Simulation summary

Q: What does ωB97M-V/SMD//B3LYP-D4 give for the second transition state in the aqueous oxidation of the Ga-Sb bond of GaCl2(H2O)-SbH2 (a cluster model of GaSb) by H2O2 (3 further explicit waters, etchant at 1 mol/L, multistep oxidation; at this point: Ga-O forms and Ga-Sb breaks)?
A: The Ga(central)–Sb(leaving) Wiberg index is 0.65, the intrinsic atomic orbital partial charge on the central gallium atom is 0.80 e, the IAO-derived partial atomic charge on the Sb being displaced is 1.11 e and the bond order (Wiberg) of the nascent Ga–O bond is 0.09.

Q: What does ωB97M-V/SMD//B3LYP-D4 give for the first-formed intermediate in the aqueous reaction of H$_{3}$PO$_{4}$ with the GaSb model cluster Ga(OH)$_{2}$(H$_{2}$O)-SbH$_{2}$ that cleaves the gallium–antimony bond (3 further explicit waters, etchant at 1 mol/L, a path on which the metal first binds the new group; at this point: with the bond whole and a new group other than water on the metal)?
A: The Ga(central)–Sb(leaving) Wiberg index is 1.03, the intrinsic atomic orbital partial charge on the central gallium atom is 0.96 e and the IAO-derived partial atomic charge on the Sb being displaced is 0.19 e.

Task: estimate the ωB97M-V/SMD//B3LYP-D4 result for transition state 1 in the aqueous-phase Ga–Sb scission of the GaSb model cluster Ga(OH)$_{2}$(H$_{2}$O)-SbH$_{2}$ by H$_{3}$PO$_{4}$ (3 further explicit waters, etchant at 1 mol/L, a path on which the metal first binds the new group; at this point: Ga-O forms).
Answer: Ga(central)–Sb(leaving) Wiberg index 1.04, intrinsic atomic orbital partial charge on the central gallium atom 0.94 e, IAO-derived partial atomic charge on the Sb being displaced 0.21 e and bond order (Wiberg) of the nascent Ga–O bond 0.17

Task: estimate the ωB97M-V/SMD//B3LYP-D4 result for the first transition state in the aqueous oxidation of the Ga-Sb bond of GaCl2(H2O)-SbH2 (a cluster model of GaSb) by H2O2 (3 further explicit waters, etchant at 1 mol/L, multistep oxidation; at this point: Sb-O forms, O-O breaks and 4 H transfers) (remark: probably too high, as this functional overestimates saddles with a long O-O bond).
Answer: Ga(central)–Sb(leaving) Wiberg index 0.92, intrinsic atomic orbital partial charge on the central gallium atom 0.67 e and IAO-derived partial atomic charge on the Sb being displaced 0.37 e

Q: What does ωB97M-V/SMD//B3LYP-D4 give for transition state 3 in the aqueous-phase Ga–Sb scission of the GaSb model cluster GaCl$_{2}$(H$_{2}$O)-SbH$_{2}$ by HCl (3 further explicit waters, etchant at 1 mol/L, its parts already together, a path on which the metal first binds the new group; at this point: Ga-Sb breaks)?
A: The Ga(central)–Sb(leaving) Wiberg index is 0.45, the intrinsic atomic orbital partial charge on the central gallium atom is 0.77 e and the IAO-derived partial atomic charge on the Sb being displaced is 0.53 e.

Task: estimate the ωB97M-V/SMD//B3LYP-D4 result for the intermediate in the aqueous cleavage of the Ga-Sb bond of GaCl2(H2O)-SbH2 (a cluster model of GaSb) by water (3 further explicit waters, in pure water, hydrolysis; at this point: with the bond whole and no new group other than water on the metal).
Answer: Ga(central)–Sb(leaving) Wiberg index 0.79, intrinsic atomic orbital partial charge on the central gallium atom 0.79 e and IAO-derived partial atomic charge on the Sb being displaced 0.73 e

Task: estimate the ωB97M-V/SMD//B3LYP-D4 result for the second transition state for Ga–Sb bond cleavage in GaCl$_{2}$(H$_{2}$O)-SbH$_{2}$ (GaSb cluster model) by HF in aqueous solution (3 further explicit waters, etchant at 1 mol/L, a path on which the metal first binds the new group; at this point: H transfer).
Answer: Ga(central)–Sb(leaving) Wiberg index 0.86, intrinsic atomic orbital partial charge on the central gallium atom 0.78 e and IAO-derived partial atomic charge on the Sb being displaced 0.54 e